compound	symmetry	functional	ΔEf [eV/atom]
AlMoO₇P	P2₁3, cubic	r2SCAN+rVV10	-2.53